AlAgZr(1 1 0) surface (Cmcm, No. 63), 9.1 Å film
functional: DFT (PBEsol)
specific surface energy: 1.8 J/m^2

D019 Fe3Ge(10-10) surface (P63/mmc, No. 194), 8.8 Å film
functional: HSE06 hybrid DFT
remark: doubtful: it includes the strain energy of another functional's geometry
specific surface energy: 1.3 J/m^2

Y2MgSe3(1 1 0) surface (I4/mmm, No. 139), 11.2 Å film
functional: HSE12s
remark: doubtful: it includes the strain energy of another functional's geometry
specific surface energy: 0.5 J/m^2

Sc4Rh5In (P4/mmm), (110) surface, 9.1 Å film
functional: HSE06 hybrid DFT
remark: doubtful: it includes the strain energy of another functional's geometry
specific surface energy: 1.7 J/m^2

ordered Nb2CSi0.5Ge0.5(11-20) surface (P-6m2, No. 187), 4.8 Å film
functional: r2SCAN meta-GGA
specific surface energy: 2.3 J/m^2

TiWNb2O8(1 0 0) surface (Cmmm, No. 65), 10.2 Å film
functional: HSEsol
remark: doubtful: it includes the strain energy of another functional's geometry
specific surface energy: 1.1 J/m^2

In3La4(11-20) surface (R-3, No. 148), 14.6 Å film
functional: DFT (PBEsol)
specific surface energy: 0.9 J/m^2

Cu3SrGe2(1 0 0) surface (C2/m, No. 12), 21.3 Å film
functional: HSE06 hybrid DFT
remark: doubtful: it includes the strain energy of another functional's geometry
specific surface energy: 1.0 J/m^2

Ga3ZnY3Ge2(10-10) surface (P-62m, No. 189), 12.2 Å film
functional: HISS
remark: doubtful: it includes the strain energy of another functional's geometry
specific surface energy: 1.0 J/m^2

Sc8C2O (C2/m), (110) surface, 11.2 Å film
functional: SevenNet-0 (machine-learned potential)
specific surface energy: 1.3 J/m^2

Pd3NbZr4(1 1 0) surface (P4/mmm, No. 123), 12.0 Å film
functional: SG4
remark: doubtful: it includes the strain energy of another functional's geometry
specific surface energy: 1.8 J/m^2

TaNbIn (I4mm), (100) surface, 5.2 Å film
functional: HSE06 hybrid DFT
remark: doubtful: it includes the strain energy of another functional's geometry
specific surface energy: 2.3 J/m^2

InFeTi2(1 1 0) surface (P4/mmm, No. 123), 6.1 Å film
functional: SevenNet-0 (machine-learned potential)
specific surface energy: 1.5 J/m^2

Ga2Ru2V3(10-11) surface (R-3m, No. 166), 7.2 Å film
functional: r2SCAN meta-GGA
specific surface energy: 2.9 J/m^2

V5Se2S2(0 0 1) surface (C2/m, No. 12), 12.9 Å film
functional: DFT (PBEsol)
specific surface energy: 0.9 J/m^2

ZrTl2F6(10-10) surface (P-3m1, No. 164), 10.5 Å film
functional: HSE06 hybrid DFT
specific surface energy: 0.1 J/m^2